DFT results

r2SCAN run on Y2MnGa10 in No. 139 finished: enthalpy of formation = -0.35 eV per atom
r2SCAN run on Pd2AgAl8 in C2/m finished: enthalpy of formation = -0.32 eV per atom
r2SCAN run on LuOsB4 in No. 55 finished: enthalpy of formation = -0.63 eV per atom
r²SCAN+U run on Rb3Sr2UO6 in C2/m finished: enthalpy of formation = -2.75 eV per atom
r2SCAN run on Mg3MnRh3 in No. 166 finished: enthalpy of formation = -0.40 eV per atom
r2SCAN run on LiCa2ScSe4 in No. 10 finished: enthalpy of formation = -2.02 eV per atom
r2SCAN run on SrHfPt2Al in I-4m2 finished: enthalpy of formation = -1.00 eV per atom
r2SCAN run on Ti12NbSn3 in No. 47 finished: enthalpy of formation = -0.23 eV per atom
r2SCAN run on TaMn2Fe5 in I4/mmm finished: enthalpy of formation = 0.07 eV per atom
r²SCAN+rVV10 run on Cs3CuCl4 in Pmn21 finished: enthalpy of formation = -1.82 eV per atom
r2SCAN run on WPd4Pt4 in I4/mmm finished: enthalpy of formation = -0.18 eV per atom
r2SCAN run on SrPd2SbAs in No. 139 finished: enthalpy of formation = -0.83 eV per atom